Simulation summary

DFT (r2SCAN) run on NaIO4 (space group P2/c) finished: density = 4.52 g/cm³, cohesive energy = 2.97 eV/atom; vs experiment: NaIO4 (tetragonal, I41/a): density = 4174 kg/m³ (298 K)